Computed values

Crystal, System, Method, In–F separation for the bond that undergoes scission in the reaction [Å], Mayer bond order of the In–F bond broken in the reaction, H–N separation for the bond that undergoes scission in the reaction [Å], Mayer bond order of the H–N bond broken in the reaction, d(In–N) for the bond formed by the reaction [Å], In–N Mayer BO (bond made in the reaction)
the reactant complex of the gas-phase protolysis In(NH2)F2 + NH3 → In(NH2)2F + HF, singlet, ωB97X-D3(BJ), 1.97, 0.79, 1.02, 0.96, 2.28, 0.41